Calculated properties

Within r2SCAN ΔSCF on r2SCAN+rVV10 geometries, an N atom (in C16H41N4Ta; bonded to H, 2 C and Ta) of reacted Ta(NtBu)(NEt2)3 (turned into C16H41N4Ta (with H2 from the slab, on O)) on a-Al₂O₃ (7.2 OH/nm²) (at a coverage of 0.45/nm²) (remark: its lab check passed, but had no case like this; one small patch, and a learned potential made the glass; the surface is metastable, as it has a lower form; other products may be lower) is found to have a core-level N 1s binding energy (from the vacuum level of the adsorbate-free surface, calibrated to one measured line) of 404.92 eV.
An N atom (in C4H11N2Sb; bonded to 2 C and Sb; accepting an H bond from O) of the adsorbed product of the step O-Sb(NMe2)2* + H → O-Sb(NMe2)(NMeCH2)* + H2 (earlier: Sb(NMe2)3 binds at O-H and loses NMe2 as HNMe2) on SiO₂(101) (α-cristobalite, single SiOH: 4.9 nm⁻²) (at a coverage of 0.61/nm²) was studied in PBEsol ΔSCF on r2SCAN+rVV10 geometries (remark: its lab check passed, but had no case like this; the product may have lower forms; less sure, as electrons probably drifted into a level that the hole pulls down), where its core-level N 1s binding energy (from the vacuum level of the adsorbate-free surface, calibrated to one measured line) equals 404.31 eV.